Calculations on Zr2Ni2AlBi (I-42d, tetragonal) with r2SCAN yield an electron effective mass for density of states calculations of 1.1 mₑ, a N_c at 300 K of 2.7e+19 cm⁻³, a CB1–CB2 separation of 0.00 eV, a hole eff. mass of 2.1 mₑ, a valence-band density-of-states effective mass of 7.2 mₑ and an effective density of states in the valence band at 300 K of 4.8e+20 cm⁻³. Calculations on CrCo2Ni (P4/mmm) with r2SCAN yield an unscreened Drude plasma energy of 4.51 eV, an energy of the lowest plasmon mode of 11.10 eV, a plasmonic quality factor −ε_1/ε_2 at 633 nm of 0.02, a solar-weighted absorptance of an optically thick sample of 34 %, a visible transmittance T_vis at a film thickness of 10 nm of 9 % and a width of the hyperbolic region of 0.00 eV.